First-principles data

Compound  Space group  System  Method  Remark  Defect formation energy [eV]
Ca₃InNSb₂  Immm, no. 71  V_In× center, 35-atom supercell, elemental reference states  r2SCAN  -  2.14
Hf₃Zr₃PdSb₂  P31m, no. 157  Hf_Zr× center, 27-atom supercell, elemental reference states  r2SCAN+SOC  doubtful: it includes the strain energy of another functional's geometry  0.34
JBW zeolite SiO₂  -  V_O× center (site 1 of 4), supercell size: 36 atoms, chemical potential limit: Si-rich  AM05  doubtful: it includes the strain energy of another functional's geometry  1.33
Ti₅TaSb₂  P-4m2, no. 115  V_Sb× center, 32-atom supercell, elemental reference states  HSE06  doubtful: it includes the strain energy of another functional's geometry  4.35
CdZn₃O₄  Pm, no. 6  V_Zn× center (site 2 of 6), 32-atom supercell, elemental reference states  PBEsol  -  5.36
La2Ni4GeSi3  P-4m2  neutral La-on-Ni antisite (site 2 of 3), 30-atom cell, from the pure elements  PBEsol  -  2.91
Ti₂FeRh₅B₂  P4/mbm, no. 127  Fe_Ti× center, 40-atom supercell, elemental reference states  PET-OMat-S (machine-learned potential)  -  1.97
Sn₂HgS₃  I4/mmm, no. 139  S_Sn× center, 30-atom supercell, elemental reference states  PBEsol  -  1.57
InGa₇Sb₈  Pmm2, no. 25  Ga_Sb× center (site 2 of 6), 32-atom supercell, elemental reference states  PBEsol  -  0.95
Mg₆SiO₈  Fm-3m, no. 225  Si_Mg× center, 60-atom supercell, elemental reference states  SevenNet-l3i5 (machine-learned potential)  doubtful  5.32
Pt₃Ag  P-6m2, no. 187  Cᵢ× center, supercell size: 36 atoms, chemical potential limit: Pt-rich  PBEsol  -  1.41
MgTi₅  P-6m2, no. 187  Ti_Mg× center, supercell size: 24 atoms, chemical potential limit: Ti-rich  PBEsol  -  0.16
WMoAs₂Br₂  P3m1, no. 156  V_As× center (next to 3 W), 24-atom supercell, elemental reference states  r2SCAN+D3(BJ)  -  3.00
tetragonal ZrOS  P4/nmm  neutral Zr vacancy, 24-atom cell, from the pure elements  MS-B86bl  doubtful: it includes the strain energy of another functional's geometry  10.67
Sn₆Ge₇Si₃  Pm, no. 6  Siᵢ× center, 32-atom supercell, elemental reference states  r2SCAN  -  2.29
Rh₂Al₃  P-3m1, no. 164  Rhᵢ× center, supercell size: 30 atoms, chemical potential limit: Al-rich  r2SCAN+SOC  doubtful: it includes the strain energy of another functional's geometry  -0.86